{"compound": "monoclinic InGa2Al2P5 (indium gallium aluminum phosphide)", "space_group": "Pm", "method": "PBE+D3(BJ)", "remark": "doubtful: it includes the strain energy of another functional's geometry", "energy of mixing from Ga3Al2P5 and In3Al2P5 in the Cm structure [meV/atom]": 7.119}
{"compound": "monoclinic In2GaAl2P5 (indium gallium aluminum phosphide)", "space_group": "Cm", "method": "BLYP", "remark": "doubtful: it includes the strain energy of another functional's geometry", "energy of mixing from Ga3Al2P5 and In3Al2P5 in the Cm structure [meV/atom]": 11.13}